Computed values

Within LDA+SOC, La3RhIn4 (space group Im-3m) (remark: doubtful: it includes the strain energy of another functional's geometry) is found to have a mixing enthalpy with respect to Pm-3m RhIn and Pm-3m LaIn of 316.5 meV/atom.